Computed values

formula; symmetry; system; method; remark; average outward relaxation of the first-neighbor shell around the defect [angstrom]; maximum change in position of a host atom [angstrom]
Ba₃Zn₄Ga₂; C2/m, monoclinic; Ga_Zn (q = 0) (next to 2 Ga and 1 Zn), 27-site supercell; r2SCAN; -; -0.038; 0.064
La₂Cu₄Ga₃Sn; P-4m2, tetragonal; Cu_Ga (q = 0) (5-fold site), 30-site supercell; r2SCAN; -; 0.061; 0.135
Sn₂Ge₁₁Si₃; Pm, monoclinic; V_Ge (q = 0) (site 2 of 11), 32-site supercell; r2SCAN; doubtful: a label or description may not fit the structure that was computed; -0.595; 2.180
TiIrAl₅; P4/mmm, tetragonal; V_Al (q = 0) (12-fold site), 28-site supercell; r2SCAN; -; -0.013; 0.112
TiIrGe; P-6m2, hexagonal; V_Ti (q = 0), 36-site supercell; r2SCAN; -; -0.038; 0.135
TiRh2Al8; Immm; neutral Al vacancy (next to 8 Al, 2 Rh and 2 Ti), 33-atom cell; r2SCAN; -; -0.023; 0.265
Hf2Zr2TaSe10; P-3m1; neutral Ta-on-Zr antisite, 45-atom cell; r²SCAN+D3(BJ); -; -0.066; 0.072
In₅Ga₂P₄As₃; Cm, monoclinic; V_P (q = 0) (site 4 of 4), 42-site supercell; r2SCAN; -; -0.047; 0.713
TiPdZn₂; F-43m, cubic; Pd_Zn (q = 0) (next to 4 Pd and 4 Zn), 32-site supercell; r2SCAN; -; 0.050; 0.111
InGa₆Sb₇; P1, triclinic; V_Ga (q = 0) (site 1 of 6), 28-site supercell; r2SCAN; -; -0.271; 0.310
Mg₄IrRhSn₂; P-6m2, hexagonal; V_Sn (q = 0) (next to 3 Rh), 32-site supercell; r2SCAN; -; 0.070; 0.221
Ag2SbTe2Se; Cm; neutral Se-on-Ag antisite, 36-atom cell; PBEsol; -; 0.067; 0.343